Computed values

Within HISS, C6H10S2 (P21/c, monoclinic) (+1.5% equibiaxial strain in (001), other strain components zero) is found to have a CBM effective mass of 0.85 m₀. Within B3LYP, AgMnInTe3 (Cm, monoclinic) (120° spiral magnetic order) is found to have a calculated electronic band gap of 1.72 eV. Within PBEsol, LaCuSb (P63/mmc) (on the lattice of LaAuSb) is found to have a calculated electronic band gap of 0.00 eV. Within PBEsol, TaPt2Al5 (I4/mmm, tetragonal) is found to have a stiffness matrix element C33 of 183.1 GPa, a stiffness matrix element C44 of 86.87 GPa, a Voigt-Reuss-Hill Poisson ratio ν_VRH of 0.283, a longitudinal sound velocity vl (polycrystalline) of 5.099 km/s, a polycrystalline transverse sound velocity of 2.804 km/s and a θD from the mean sound velocity of 375.8 K. Ni2SnCuIn2 (P-6m2, hexagonal) was studied in r2SCAN, where its ΔEf equals 0.42 eV per atom. Within SevenNet-0+D3(BJ) (machine-learned potential), MgLa2O4 (Cmce, orthorhombic) is found to have a ΔEf of -3.31 eV per atom. Within PBEsol, AgGa6Sn (Amm2, orthorhombic) is found to have a calculated electronic band gap of 0.00 eV. CrVO4-type gallium phosphate (Cmcm, orthorhombic) (cell parameters taken from AlPO4) was studied in PBEsol, where its compression modulus equals 155 GPa. Within PBEsol, WP (I41md) is found to have a ΔEf of -0.46 eV per atom. Cs2CuAuCl2Br4 (I4/mmm, tetragonal) (-1% uniaxial deformation along [100]) was studied in MACE-MPA-0 (machine-learned potential), where its total energy per atom referenced to zero strain equals 0.106 meV atom⁻¹ and its axial stress under uniaxial loading (tensile positive) equals -0.098 GPa. Within LDA, MgHf3N (Pm-3m, cubic) is found to have a Voigt-Reuss-Hill Poisson ratio ν_VRH of 0.286, a longitudinal sound velocity vl (polycrystalline) of 4.854 km/s, a polycrystalline transverse sound velocity of 2.659 km/s and a θD from the mean sound velocity of 344.5 K. Within mBEEF, PdAuSb2 (P-3m1, trigonal) (external pressure of 4 GPa) is found to have a DOS near EF (about ±0.2 eV) of 0.383 states/eV per atom and an average Fermi velocity of 8.113 10⁵ m/s. Within MACE-MPA-0 (machine-learned potential), TaWMo4RuIr (Pmm2) is found to have a V/N of 15.6 Å³ per atom. Rh7Ag (Fm-3m, cubic) ((001)-plane biaxial strain: -2.4%) was studied in HSEsol, where its DOS near EF (about ±0.2 eV) equals 0.847 states/eV per atom, its total energy per atom referenced to zero strain equals 20.24 meV atom⁻¹ and its ⟨σ∥⟩ (tension positive) equals -10.65 GPa. GdNiBi2 (P4/nmm) was studied in r2SCAN, where its net spin moment equals 1.77 μ_B/atom. Within HSE06, La3RhSe2 (I4/mmm, tetragonal) is found to have a compression modulus of 65 GPa.